Simulation summary

DFT (r2SCAN) gives Ni$_{2}$ErSi$_{2}$ in #139 a σ$_{abs}$/V for a small spherical nanoparticle in water at λ = 400–700 nm of 22 μm²/μm³ and a σ$_{abs}$/V for a small spherical nanoparticle in water at λ = 700–1350 nm of 6.8 μm²/μm³.

DFT (r2SCAN) gives PtMgLa$_{4}$ in #216 a bandgap calculated with spin–orbit coupling (SOC) of 0.00 eV.